DFT results

With r²SCAN+rVV10, we obtain for the reaction PH3(g) → PH2* + H* (dissociative adsorption) at the two atoms of one dimer (bare Ge and bare Ge) on biaxially strained (+1.5%) clean Ge(001)-(2×1) (surface cell area 2.64 nm²) a ZPE(TS) − ZPE(adsorbed state) of -0.11 eV, a ZPE correction to the transition state energy, referenced to the separated reactants of -0.02 eV, a zero-point correction to E_ads before reaction of 0.09 eV and a zero-point energy correction to the reaction energy from the separated reactants to the product of 0.04 eV.

With r²SCAN+rVV10, we obtain for the reaction Ge2H6(g) → GeH3* + GeH3* (dissociative adsorption; the two halves go to facing atoms of two dimer rows) at whichever two nearby dimer atoms give the lowest path (bare Si and bare Si) on biaxially strained (+1.5%) clean Si(001)-(2×1) (surface cell area 2.44 nm²) a ZPE(TS) − ZPE(adsorbed state) of 0.00 eV, a ZPE correction to the transition state energy, referenced to the separated reactants of -0.01 eV and a zero-point correction to E_ads before reaction of 0.00 eV.

With r²SCAN+rVV10, we obtain for the reaction H* + H* → H2(g) (recombinative desorption) at the two atoms of one dimer (Ge-H and Ge-H) on otherwise clean Si0.75Ge0.25(001)-2×1, strained to the lattice of Si (−1.0%) (2.36 nm² cell) (remark: one random arrangement of the alloy; other bonds change too; the surface rearranged as it relaxed) a zero-point correction to the activation barrier of -0.11 eV and a ΔZPE of reaction (to separated products) of -0.14 eV.

Calculations on the reaction Ru(dmbd)(CO)3 → Ru(dmbd)(CO)2* + CO* (dissociative adsorption; dmbd = 2,3-dimethylbutadiene) on clean Al(111) (surface cell area 1.10 nm²) with r²SCAN+rVV10 yield a ZPE(TS) − ZPE(adsorbed state) of -0.05 eV, a ZPE correction to the transition state energy, referenced to the separated reactants of -0.05 eV, a zero-point correction to E_ads before reaction of -0.01 eV and a zero-point energy correction to the reaction energy from the separated reactants to the product of -0.07 eV.

Calculations on the etch step (*Ge)(*Si)SiF2 + HF(g) → (*Si)SiF3 + *GeH (HF breaking the Si-Ge back bond; once the site has reacted with 1 F2) on Si0.5Ge0.5(100)-2×1 capped with one F per dimer atom (site where one silicon atom initially binds F, F, Si and Ge at 1.59, 1.59, 2.34 and 2.38 Å respectively, in-plane cell area 1.22 nm²) with r²SCAN+rVV10 (remark: one random arrangement of the alloy) yield a ΔE_ZPE for the barrier measured from the adsorbed state of -0.11 eV, a ZPE correction to the transition-state energy (vs. separated reactants) of -0.04 eV, a ΔZPE of adsorption before reaction of 0.08 eV and a zero-point energy correction to the reaction energy, from separated reactants to product of 0.03 eV.

With r²SCAN+rVV10, we obtain for the reaction PH2* → PH* + H* (decomposition of an adsorbed fragment; the group's H moves to a surface Si atom that is two bonds from its site, and its P atom bonds to a surface Si atom that is two bonds from its site) at the two atoms of one dimer (Si-PH2 and Si-H) on otherwise clean Si(001)-(2×1) with one subsurface P atom directly below the reaction site (surface cell area 2.36 nm²) (remark: a bare dimer is flat rather than buckled in some state) a zero-point correction to the activation barrier of -0.09 eV and a zero-point energy correction to the reaction energy of 0.00 eV.

Calculations on the etch step (*O)2SiF2 + SF4(g) → (*O)SiF3 + *OSF3 (SF4 breaking the Si-O back bond) on hydroxylated (0001) surface of α-quartz SiO2 with 9.7 geminal Si-OH groups per nm² (1.44 nm² supercell) with r²SCAN+rVV10 yield a zero-point vibrational energy (ZPVE) correction to the barrier height from the adsorbed state of 0.01 eV, a zero-point energy correction to the TS energy with respect to the isolated reactants of 0.03 eV, a ΔZPE for reactant adsorption of 0.02 eV and a ZPE correction to the reaction energy (separated reactants → product) of 0.04 eV.

With r²SCAN+rVV10, we obtain for the ligand transfer Cl* + HCOOH → HCOO* + HCl, which hands HCOO to a top Hf atom (originally bonded to 4 O and 3 Cl) on Cl-terminated m-HfO2(-111) (9.2 Cl nm⁻²) (surface unit cell of 1.31 nm²) (remark: includes the strain of a crowded layer) a ΔE_ZPE for the barrier measured from the adsorbed state of -0.09 eV, a ZPE correction to the transition-state energy (vs. separated reactants) of -0.03 eV and a ΔZPE of adsorption before reaction of 0.06 eV.

With r²SCAN+rVV10, we obtain for the etch step (*N)2(*NH)Hf(NH2) + HF(g) + H2O(g) → (*N)2(*NH)HfF + H2O(g) + NH3(g) (HF replacing NH2, with H2O as the proton's relay; Hf in place of the reacting Si atom; the site also has a dative bond to *NH) on β-Si3N4(0001) surface with 6.0 NH2 groups and 6.0 NH groups per nm² (1.50 nm² supercell) (remark: the saddle covers only a later part of the step; the saddle may be that of another motion) a zero-point correction to the activation barrier (from the start of the path) of -0.06 eV and a zero-point energy correction to the TS energy with respect to the isolated reactants of 0.25 eV.

Calculations on the reaction O-H* + Hf(NEtMe)4 → O-Hf(NEtMe)3* + HNEtMe (first ligand exchange) on hydroxylated monoclinic ZrO2(-111), with 2.3 terminal OH, 2.3 bridging OH and 2.3 H2O per nm² (1.33 nm² cell) with r²SCAN+rVV10 (remark: the saddle covers only a later part of the step) yield a zero-point contribution to the forward activation energy, from the start of the path of -0.01 eV and a ZPE correction to the transition state energy, referenced to the separated reactants of 0.02 eV.

With r²SCAN+rVV10, we obtain for the reaction Ga(CH3)2* + H* → GaCH3* + CH4(g) (elimination from an adsorbed fragment; the group's CH3 leaves with the other site's H) at two bonded surface atoms (Ga-H and N-Ga(CH3)2) on otherwise clean GaN(10-10) (1.32 nm² cell) a zero-point correction to the activation barrier of -0.04 eV and a ΔZPE of reaction (to separated products) of 0.03 eV.

With r²SCAN+rVV10, we obtain for the etch step PF3(g) → F (on 1 Ti) + PF2 (on 1 O and 1 Ti) (PF3 breaking its P-F bond) on (110)-oriented rutile TiO2 with a bare surface (surface unit cell of 1.15 nm²) (remark: sensitive to the slab's thickness) a ΔE_ZPE for the barrier measured from the adsorbed state of -0.03 eV, a ZPE correction to the transition-state energy (vs. separated reactants) of -0.01 eV, a ΔZPE of adsorption before reaction of 0.02 eV and a zero-point energy correction to the reaction energy, from separated reactants to product of 0.03 eV.

With r²SCAN+rVV10, we obtain for the reaction NH3 → NH2* + H* (dissociative adsorption) on clean Ir(111) (surface cell area 1.02 nm²) a ZPE(TS) − ZPE(adsorbed state) of -0.24 eV, a ZPE correction to the transition state energy, referenced to the separated reactants of -0.12 eV, a zero-point correction to E_ads before reaction of 0.13 eV and a zero-point energy correction to the reaction energy from the separated reactants to the product of -0.01 eV.

With r²SCAN+rVV10, we obtain for the etch step *AlF2 + *F → AlF3(g) (the Al is an adatom, and takes F from the terrace) on NiAl(110) with 9.7 F per nm² on its terrace (0.92 nm² cell) (remark: other bonds change too) a ΔZPE‡ (relative to the start of the reaction path) of -0.01 eV and a ΔZPE of reaction with the products at infinite separation of -0.03 eV.

With r²SCAN+rVV10, we obtain for the reaction O-H* + O-WF5* → (O)2WF4* + HF (later ligand exchange; following O-H* + WF6 → O-WF5* + HF; the grafted W is bonded to one O of the surface) on hydroxylated alpha-Al2O3 (0001) surface with 15.3 bridging OH groups per square nanometre (surface cell area 1.37 nm²) a zero-point correction to the activation barrier of -0.09 eV and a ΔZPE of reaction (to separated products) of -0.10 eV.

Calculations on the reaction Cl* + H* → HCl(g) (recombinative desorption) at the two atoms of one dimer (Ge-Cl and Sn-H) on otherwise hydrogen-terminated Ge(001) 2x1 surface (surface cell area 2.56 nm²) with r²SCAN+rVV10 yield a zero-point correction to the activation barrier of -0.08 eV and a ΔZPE of reaction (to separated products) of -0.03 eV.